First-principles data

compound, space group, method, result
As3Pd4Sr2, I-4m2, r2SCAN meta-GGA, "intrinsic London penetration depth from r²SCAN, with any correction for spin-orbit coupling 68 nm; r2SCAN superconducting coherence length in the clean limit, including any spin-orbit correction 1959 nm; electron–phonon coupling constant times mean square phonon energy (r2SCAN, including any spin–orbit correction) 79 meV²; α²F-weighted log-average phonon energy from r2SCAN, including any correction for SOC 10.9 meV; defect-free depairing current density j_dp 1.11 MA/cm²"
Ba2Zn, I4/mmm, r2SCAN meta-GGA, "intrinsic London penetration depth from r²SCAN, with any correction for spin-orbit coupling 68 nm; r2SCAN superconducting coherence length in the clean limit, including any spin-orbit correction 703 nm; λ × mean-squared phonon energy 36.4 meV²; α²F-weighted log-average phonon energy from r2SCAN, including any correction for SOC 7.5 meV"
NSc2, R-3m, r2SCAN meta-GGA, "intrinsic London penetration depth from r²SCAN, with any correction for spin-orbit coupling 66 nm; r2SCAN superconducting coherence length in the clean limit, including any spin-orbit correction 761 nm; electron–phonon coupling constant times mean square phonon energy (r2SCAN, including any spin–orbit correction) 547 meV²; α²F-weighted log-average phonon energy from r2SCAN, including any correction for SOC 32.1 meV"
BLa2Rh6, Fm-3m, r2SCAN meta-GGA, "intrinsic London penetration depth from r²SCAN, with any correction for spin-orbit coupling 43 nm; r2SCAN superconducting coherence length in the clean limit, including any spin-orbit correction 2230 nm; electron–phonon coupling constant times mean square phonon energy (r2SCAN, including any spin–orbit correction) 132 meV²; ω_log 14.5 meV"